DFT results

DFT-r2SCAN gives TlBO3 in R-3c (temperature: 300) a lattice thermal conductivity in its best direction at 300 K by the Boltzmann equation in r2SCAN of 6.72 W/(m K), a lattice thermal conductivity in its worst direction at 300 K by the Boltzmann equation in r2SCAN of 6.38 W/(m K), a ratio of the best direction's lattice thermal conductivity to the worst's at 300 K by the Boltzmann equation in r2SCAN of 1.05, a mean lattice thermal conductivity with one isotope of each element at 300 K by the Boltzmann equation in r2SCAN of 6.54 W/(m K), a mean width of the phonons, as a share of their frequency, in r2SCAN at 300 K of 2.0 % and a free path beyond which half of the heat is carried at 300 K by the Boltzmann equation in r2SCAN of 27.1 nm.

r2SCAN+rVV10 gives RbK2InP2 in Ibam (temperature: 300) a lattice thermal conductivity in its best direction at 300 K by the Boltzmann equation in r2SCAN of 0.86 W/(m K), a lattice thermal conductivity in its worst direction at 300 K by the Boltzmann equation in r2SCAN of 0.76 W/(m K), a ratio of the best direction's lattice thermal conductivity to the worst's at 300 K by the Boltzmann equation in r2SCAN of 1.13, a mean lattice thermal conductivity with one isotope of each element at 300 K by the Boltzmann equation in r2SCAN of 0.80 W/(m K), a mean width of the phonons, as a share of their frequency, in r2SCAN with dispersion forces at 300 K of 4.8 % and a share of the lattice thermal conductivity that is tunnelling between modes in r2SCAN with dispersion forces at 300 K of 19 %.

DFT-r2SCAN predicts that CeThN2Te in P4/nmm (temperature: 300) has a lattice thermal conductivity in its best direction at 300 K by the Boltzmann equation in r2SCAN of 11.67 W/(m K), a lattice thermal conductivity in r2SCAN at 300 K in the worst direction of 1.90 W/(m K), a ratio of the lattice thermal conductivity in r2SCAN at 300 K in the best direction to that in the worst of 6.2, a mean lattice thermal conductivity with one isotope of each element at 300 K by the Boltzmann equation in r2SCAN of 8.55 W/(m K), a mean width of the phonons, as a share of their frequency, in r2SCAN at 300 K of 1.2 % and a share of the lattice thermal conductivity that is tunnelling between modes at 300 K by the Boltzmann equation in r2SCAN of 2 %.

r2SCAN+rVV10 predicts that PbSc2Se4 in Pnma (temperature: 300) has a lattice thermal conductivity in its best direction at 300 K by the Boltzmann equation in r2SCAN of 1.25 W/(m K), a mean lattice thermal conductivity with one isotope of each element at 300 K by the Boltzmann equation in r2SCAN of 0.80 W/(m K), a share of the heat-carrying phonons' scattering that is by four-phonon collisions at 300 K by the Boltzmann equation in r2SCAN of 19 % and a free path beyond which half of the heat is carried at 300 K by the Boltzmann equation in r2SCAN of 2.0 nm.